Calculated properties

r²SCAN+U gives orthorhombic KMoF6 (space group Immm) a volume magnetization μ_0M of 0.063 T. r²SCAN+U gives monoclinic Li21Fe4O16 (space group C2) a volume magnetization μ_0M of 0.57 T. r2SCAN predicts that orthorhombic Sc5ZrIn2 (space group Pbam) has a volume magnetization μ_0M of 0.28 T and a Fermi-level spin polarization of 44 %. r2SCAN predicts that tetragonal Ti2CrAg (space group P4/mmm) has a volume magnetization μ_0M of 0.17 T and a Fermi-level spin polarization of -19 %. r²SCAN+rVV10 predicts that orthorhombic Ag3Cl3F (space group Cmcm) has a volume magnetization μ_0M of 0.028 T and a Fermi-level spin polarization of -22 %. r²SCAN+rVV10 predicts that triclinic C20H26MnN4O12S2 (space group P-1) has a volume magnetization μ_0M of 0.10 T. r²SCAN+rVV10 gives La4NiCl5 (space group Immm) a volume magnetization μ_0M of 0.061 T and a Fermi-level spin polarization of 33 %. r²SCAN+rVV10 gives monoclinic K2Pu2SnS6 (space group C2/m) a volume magnetization μ_0M of 0.38 T. r2SCAN predicts that trigonal NaLiReF6 (space group P-31c) has a volume magnetization μ_0M of 0.30 T. r²SCAN+rVV10 predicts that monoclinic Rb2CeScS4 (space group P2/m) has a volume magnetization μ_0M of 0.054 T. r2SCAN predicts that trigonal Yb3H8 (space group P-31m) has a volume magnetization μ_0M of 0.025 T and a Fermi-level spin polarization of -12 %. r2SCAN gives rhombohedral ZrNiAl2 (space group R-3m) a volume magnetization μ_0M of 0.085 T and a Fermi-level spin polarization of -11 %. r2SCAN gives tetragonal Sc2S (space group P4/nmm) a volume magnetization μ_0M of 0.071 T and a Fermi-level spin polarization of 11 %. r²SCAN+rVV10 predicts that monoclinic ZrVTe4 (space group P2/m) has a volume magnetization μ_0M of 0.10 T and a Fermi-level spin polarization of 45 %. r2SCAN gives hexagonal Ti2CoGa3 (space group P63/mmc) a volume magnetization μ_0M of 0.37 T and a Fermi-level spin polarization of 9 %. r2SCAN predicts that SrCoNi (space group Imma) has a volume magnetization μ_0M of 0.38 T and a Fermi-level spin polarization of -44 %.